Computed values

[WC] AlCuAg (space group P21/m), (100)-oriented surface, 8.2 Å film: calculated energy band gap = 0.00 eV
[rigid-ion Morse (force field)] NiZnMg2O4 (space group Cmmm) (remark: not the ground state): V/N = 9.3 Å³ per atom
[SOGGA11] Ga6Cd3ZnLi2Ba3 (space group C2) (remark: doubtful: it includes the strain energy of another functional's geometry): mixing energy relative to BaZnCdGa2 and BaLiCdGa2 in the Imm2 structure = -0.442 meV atom⁻¹
[DFT-PBEsol] SnSr2O4 (space group Cmce), Zr substitutional on Sr, 1 in 8: substitution energy = 0.33 eV
[DFT-r2SCAN] CaCu5-type Pt5Sr: a-axis length = 5.439 Å, cell parameter along the c axis = 4.372 Å; vs experimental value: a = 5.397, c = 4.364 Å (Cu5Ca type, X-ray diffraction)
[r2SCAN+SOC] Mo13V2 (space group P-1), (010)-oriented surface, 12.7 Å film: mean density of states in a window of roughly ±0.2 eV centred on EF = 0.686 states/eV per atom
[HISS] Zn4Ni2Y (space group I4/mmm): calculated energy band gap = 0.00 eV
[DFT-r2SCAN] In2Au5 (space group C2/c) (remark: doubtful: it includes the strain energy of another functional's geometry): E_f = -0.15 eV atom⁻¹
[DFT-r2SCAN] Ag4ScY (space group Cmmm), neutral Ag monovacancy (next to 5 Ag, 2 Sc and 3 Y), 36-atom cell: average outward relaxation of the first-neighbor shell around the defect = -0.024 Å, displacement d_max of the most displaced host atom = 0.181 Å
[DFT-r2SCAN] Ga6AsP5 (space group R3): V/N = 20.6 Å³ per atom
[mBEEF] Cu5Rh2 (space group C2/c), (001)-oriented surface, 10.0 Å film: mean density of states in a window of roughly ±0.2 eV centred on EF = 0.856 states/eV per atom
[DFT (LDA)] Cu5Au2Pd4 (space group C2/m), (100)-oriented surface, 12.8 Å film (remark: doubtful): mean density of states in a window of roughly ±0.2 eV centred on EF = 0.381 states/eV per atom
[DFT-PBEsol] MnCoGa (space group I4mm), (100) surface, 7.4 Å film: mean density of states in a window of roughly ±0.2 eV centred on EF = 0.736 states/eV per atom, spin polarisation in the vicinity of the Fermi level = -19.90 %, largest atomic spin magnetic moment = 3.668 Bohr magnetons
[r2SCAN+rVV10] CoNiSi2 (space group P21): mean density of states in a window of roughly ±0.2 eV centred on EF = 0.389 states/eV per atom
[DFT-PBEsol] Cs2PuO2Cl4 (space group C2/m), (001) surface, 5.9 Å film (remark: doubtful: the run may have ended in a false, metastable or unconverged electronic or spin state): surface energy per unit area = 0.06 J/m2
[HSE12] InPt4Sc3 (space group R-3m), neutral Sc-on-In antisite defect, 32-atom cell: mean density of states in a window of roughly ±0.4 eV centred on EF = 0.391 states/eV per atom